Simulation summary

r2SCAN+rVV10 predicts that CdMg3Ba2As4 (C222) has an atomic volume of 26 Å³ per atom.
r²SCAN predicts that FeLiS2 (Cm) has an atomic volume of 20 Å³ per atom.